{"formula": "NaLiSn2Br6", "sg": "R3", "xc": "r2SCAN", "elastic stiffness constant C13 [GPa]": 5.31, "elastic stiffness constant C33 [GPa]": 13.04, "elastic stiffness constant C44 [GPa]": 4.87, "Hill-averaged Poisson ratio": 0.307, "isotropic aggregate V_P [km/s]": 1.986, "polycrystalline transverse sound velocity [km/s]": 1.047}
{"formula": "In2Si2Te3S3", "sg": "Cm", "xc": "rVV10", "remark": "doubtful", "directional harmonic mean hole mass ⟨1/m_h*⟩⁻¹ [m0]": 0.544}
{"formula": "HfTi2AlC4", "sg": "Pmmm", "xc": "LAK", "formation enthalpy [eV/atom]": -0.52}
{"formula": "SbAsN6", "sg": "R3", "xc": "BLYP+D3(BJ)+SOC", "θ_D^el [K]": 444.0}
{"formula": "NaLi2BrI2", "sg": "I4/mmm", "case": "at 2 GPa", "xc": "PET-OMat-S (machine-learned potential)", "cell volume per atom [Å³/atom]": 25.2}
{"formula": "KOsF6", "sg": "R-3m", "xc": "HSE06", "calculated band-gap energy [eV]": 3.62}
{"formula": "NbAs", "sg": "P4/nmm", "xc": "r2SCAN", "frequency of the lowest Γ-point optical mode (negative values denote imaginary frequencies) [1/cm]": 103.8}
{"formula": "Mg2Hg4SeS5", "sg": "Cm", "xc": "r2SCAN+D3(BJ)", "remark": "doubtful: it includes the strain energy of another functional's geometry", "energy of mixing ΔE_mix (reference states: MgHg2S3 and MgHg2Se3, both in space group Cmc21) [meV/atom]": 7.742}
{"formula": "SiO2", "sg": "C2", "case": "-0.75% uniaxial strain along [100]", "experiment": "unstrained SiO2 (amorphous): electronic permittivity = 2.13 (293 K, square of refractive index); unstrained SiO2 (cristobalite): refractive index = 1.487 (at 589 nm)", "xc": "PBEsol", "frequency of the lowest Γ-point optical mode (negative values denote imaginary frequencies) [1/cm]": 46.25, "⟨ε_∞⟩": 2.061, "static refractive index n(0) averaged over directions": 1.436}
{"formula": "CsNa2I3", "sg": "P-3m1", "xc": "LDA", "elastic stiffness constant C13 [GPa]": 17.95, "elastic stiffness constant C33 [GPa]": 31.88, "elastic stiffness constant C44 [GPa]": 15.73, "Hill-averaged Poisson ratio": 0.311, "isotropic aggregate V_P [km/s]": 2.726, "polycrystalline transverse sound velocity [km/s]": 1.428}
{"formula": "InAl3As2Sb2", "sg": "R3m", "case": "at 6 GPa", "xc": "PBEsol", "calculated min. direct gap [eV]": 0.699}
{"formula": "TaW3Ag2", "sg": "Cmmm", "xc": "rVV10", "remark": "doubtful: it includes the strain energy of another functional's geometry", "formation enthalpy [eV/atom]": 0.36}
{"formula": "Ag3As11", "sg": "Cm", "xc": "PBEsol", "frequency of the lowest Γ-point optical mode (negative values denote imaginary frequencies) [1/cm]": 38.78}
{"formula": "NbIr2Cu", "sg": "P4/mmm", "xc": "HSE06", "frequency of the lowest Γ-point optical mode (negative values denote imaginary frequencies) [1/cm]": 97.20}
{"formula": "ordered Mg0.75Cd0.25O", "sg": "P4/nmm", "xc": "PBEsol", "compression modulus [GPa]": 153}
{"formula": "Sr2Ca2Zn2Bi3As", "sg": "Cm", "xc": "BEEF-vdW", "formation enthalpy [eV/atom]": -0.75}